Calculated properties

Pt3NiGe2Si2 in Pm was studied in GGA-PBE, where its density of states within about 0.4 eV of the Fermi level equals 0.292 states/eV per atom. Within PBE+D3(BJ), a neutral S monovacancy (site 1 of 4) in NbWS4 in R3m (supercell of 24 atoms) is found to have a density of states within about 0.4 eV of the Fermi level of 0.413 states/eV per atom. Within GGA-PBEsol, Ag at the Ti position in HfTiB4 in P6/mmm (1 of 4 replaced) is found to have a density of states within about 0.4 eV of the Fermi level of 0.166 states/eV per atom. Within GGA-PBE, a neutral B monovacancy (next to 2 C) in boron carbide (B13C2) (supercell of 30 atoms) is found to have a density of states within about 0.4 eV of the Fermi level of 0.138 states/eV per atom. Within GGA-PBE, ZrVSi4 in F222 is found to have a density of states within about 0.4 eV of the Fermi level of 0.341 states/eV per atom. The (10-10) facet of tungsten mononitride in P6_3mc (film 10.0 angstroms in thickness) was studied in r2SCAN+rVV10, where its density of states within about 0.4 eV of the Fermi level equals 0.565 states/eV per atom. Within GGA-PBE, a neutral Ir-on-Mn antisite defect in FeIrMn2 in Fm-3m (supercell of 32 atoms) is found to have a density of states within about 0.4 eV of the Fermi level of 1.071 states/eV per atom, a spin polarisation near the Fermi level of 49.49 % and a largest spin moment on one atom of 2.720 μB. Within GGA-PBE, Be4ReGa in F-43m is found to have a density of states within about 0.4 eV of the Fermi level of 0.485 states/eV per atom. A neutral Mo self-interstitial in MoNbS4 in P-6m2 (supercell of 24 atoms) was studied in GFN1-xTB (tight binding), where its density of states within about 0.4 eV of the Fermi level equals 0.533 states/eV per atom. Zn at the Sn position in hexagonal Fe3Sn (x_Zn = 25%) was studied in LAK, where its density of states within about 0.4 eV of the Fermi level equals 0.508 states/eV per atom, its spin polarisation near the Fermi level equals -39.38 %, its net spin moment of the cell equals 32.06 μB and its largest spin moment on one atom equals 2.817 μB. Si2CGe in R3m ((0001) biaxial strain ε∥ = +0.5%, ordered-cell indexing) was studied in GGA-PBE, where its density of states within about 0.4 eV of the Fermi level equals 0.204 states/eV per atom. Within GGA-PBE, a neutral Pt-on-Mg antisite defect (next to 4 Li, 1 Ni and 3 Pt) in Li2Mg4PtNi in R-3m (supercell of 32 atoms) is found to have a density of states within about 0.4 eV of the Fermi level of 0.412 states/eV per atom. Within GGA-PBEsol, C14 CaMg2 is found to have a density of states within about 0.4 eV of the Fermi level of 0.665 states/eV per atom. W at the Mo position (site 2 of 2) in delta-molybdenum mononitride in P6_3mc (1 of 16 replaced) was studied in GGA-PBE, where its density of states within about 0.4 eV of the Fermi level equals 0.410 states/eV per atom. W at the Ti position in B2 TiRu (x_W = 25%) was studied in GGA-PBE (remark: doubtful), where its density of states within about 0.4 eV of the Fermi level equals 0.837 states/eV per atom. N at the Ge position in GeSi7 in R3 (1 of 4 replaced) was studied in GGA-PBEsol, where its density of states within about 0.4 eV of the Fermi level equals 0.195 states/eV per atom.